Simulation summary

LaCmO2Br2 in P4mm by r2SCAN+rVV10 => net moment 0.00 μB per formula unit